First-principles data

(111) face of bare iridium, ordered monolayer of the amine C10H6F17N (R-NH2 → RNH2*, R = 1H,1H,2H,2H-perfluorodecyl), coverage 2.62 molecules nm⁻², 1 per surface cell by rev-vdW-DF2 -> tail gauche bond count 0 per cell, avg. no. of bonds to substrate 1 per molecule, length of the bond between the molecule's nitrogen atom and the surface iridium atom 2.18 Å